Calculated properties

When tetragonal zinc thioindate (P$\bar{4}$2m) is calculated with DFT (PBEsol), the elastic tensor component C$_{33}$ is 57.84 GPa, the elastic tensor component C$_{44}$ is 33.22 GPa, the maximum phonon frequency at Γ (simulation cell) is 325.0 1/cm, the isotropic Poisson ratio (VRH) is 0.275, the v$_L$ (polycrystal) is 4.119 km s⁻¹ and the S-wave velocity of the polycrystalline material is 2.296 km s⁻¹.

We ran PET-OMat-S (machine-learned potential) on tetragonal intermetallic CaIn$_2$Ga$_2$ (I4/mmm) and found that its E$_f$ is -0.27 eV per atom.

When the (001) surface of Zr2CuSi4 (Cmcm) (3.7 Å film) is calculated with r2SCAN meta-GGA, the surface energy σ is 1.55 J/m^2.

When the (100) surface of tetragonal Ba$_2$InO$_3$Br (P4/nmm) (10.6 Å thick film) is calculated with N12-SX, the calculated direct gap E$_g$,dir is 2.714 eV.